First-principles data

[r²SCAN+U] actinium iron aluminum oxide Ac₄FeAl₃O₁₂ [Im3̄m]: formation energy = -3.5 eV per atom
[r²SCAN+U] nickel chromium oxide Ni₅Cr₂O₈ [P1̄]: calculated least direct gap = 2.79 eV
[r²SCAN] NbMo3B5 [I41/amd]: shear modulus = 214 GPa, Young's modulus = 525 GPa
[HSE06] K₃PO₄ [Pnma]: calculated least direct gap = 5.82 eV
[r²SCAN] ordered Cd₀.₅Zn₀.₅O [P3m1]: bulk modulus = 120 GPa
[r²SCAN] lithium magnesium tin phosphide Li₂Mg₃SnP₄ [P4̄2m]: shear modulus = 35 GPa, Young's modulus = 87 GPa
[r²SCAN] Li₃Zn₂Be₂Al₃S₁₀ [P2₁]: calculated band gap = 4.0 eV
[r²SCAN] hafnium palladium antimonide HfPd₅Sb₂ [I4/mmm]: magnetic moment = 0.0 μB per atom
[r²SCAN+rVV10] Y3ZrN4 [Cmmm]: formation energy = -2.0 eV per atom
[r²SCAN] Li-Mg-Ni compound Li₉Mg₈Ni₂ [Cmmm]: shear modulus = 15 GPa, Young's modulus = 39 GPa
[RPA, on RPBE's structures] Ni2Si3 [P63/mmc], (0001) surface, sites: 2: adsorption energy of H in the RPA = -0.22 eV, adsorption energy of CO in the RPA = -0.07 eV, adsorption energy of H less that of CO in the RPA = -0.15 eV
[r²SCAN] hafnium tantalum carbide Hf₃TaC₄ [C2/m]: density = 13.13 g/cm³, energy above competing phases = -3 meV/atom, cohesive energy = 8.21 eV/atom, states at Fermi level = 0.18 per eV per atom